Calculated properties

[BEEF-vdW on rev-vdW-DF2 geometries] pristine Au(111), ordered monolayer of the alkyne C6H10 (R-C≡CH → RCC* + ½ H2, R = butyl), packing density 5.49 molecules/nm², 2 per supercell (remark: this kind of calculation missed its lab check; such changes were mostly too negative; without the herringbone reconstruction): work function difference (coated minus uncoated) = -2.07 eV
[LAK on r²SCAN geometries] amorphous mixed oxide of indium, gallium and zinc in the atomic proportions 1:1:4, O atom (bonded to 1 In, 1 Ga and 2 Zn; 2.73 Å from the defect) at an O vacancy holding two H (charge +2; as one H on metal and a hydroxyl; the missing O was bonded to 1 In, 1 Ga and 2 Zn; nearest metals Ga at 1.9 Å, Zn at 2.0 Å, In at 2.6 Å, Ga at 3.3 Å and Zn at 3.5 Å) (remark: such values missed their lab check; a learned potential made the glass; the structure isn't a minimum in HSE06): ¹⁷O C_Q = 1.84 MHz
[DFT (r2SCAN)] Cu substituting Ni at the Σ3 (111)[1-10] symmetric tilt GB in Fm3̄m fluorite NiSi2, areal solute density 1/0.88 nm⁻² (remark: not checked against measurements): ΔW_sep per solute atom (Rice-Wang), solute at the most stable site of either fracture surface, negative for embrittlement = 0.36 eV, change in work of separation per area, solute in the most favourable surface site on either side of the fracture = 0.07 J m⁻², segregation energy at the free surface for the solute in its preferred site on either fracture surface, zero at a substitutional site in bulk NiSi2 (negative = segregates) = -0.42 eV
[r²SCAN+rVV10] β-Si3N4(0001) surface with 6.0 NH2 groups and 6.0 NH groups per nm², etch step (*N)2(*NH)Si(CF3) + H2O(g) → (*N)2(*NH)Si(OH) + CHF3(g) (H2O replacing CF3), 1.50 nm² surface cell: outward dipole difference per cell, μ_final − μ_initial, between the surfaces after and before the step, with any gaseous product desorbed = 0.12 e Å
[r²SCAN on HSE06 geometries] silicon-I, Te–Au complex (Te_Si–Au_Si), charge +1, spin 1, about C3v symmetry, nucleus: Si with 4 Si at 2.34 to 2.36 Å, 5.79 Å from the atom with the most spin, mean of 3 alike (remark: the ground state is unsure): net spin within the atom's Voronoi cell = 0.021 electrons
[HSE06 ΔSCF on r²SCAN+rVV10 geometries] bare AlN(10-10), C atom (in CH3; bonded to 3 H, and to Al of the surface) of reacted AlMe2(OiPr) (split into C4H10AlO (on Al and N) and CH3 (on Al)), coverage 0.59 per nm² (remark: not checked against measurements; other products may be lower): ΔBE(C 1s) vs. C bonded to 3 H and Al in AlMe2(OiPr)(g) = -1.92 eV
[ωB97M-V/SMD//B3LYP-D4 with no outer waters] aqueous [Ba(C2O4)(OH)(H2O)6]⁻, distorted dodecahedral, singlet, ligand bound by 1 carboxyl O; ligand, in any protonation state: oxalate: ligand carboxyl O–Ba Wiberg bond order = 0.05, Ba-OH bond order (Wiberg) = 0.06, largest Ba–water Wiberg bond order = 0.04
[G0W0@ωB97X-D3(BJ)//ωB97X-D3(BJ)] gaseous HCHO, name: formaldehyde (remark: not checked against measurements): vertical ionization energy from occupied level 5 (counted from the HOMO, degenerate levels as one) = 21.6 eV, vertical ionization energy from occupied level 6 (counted from the HOMO, degenerate levels as one) = 33.0 eV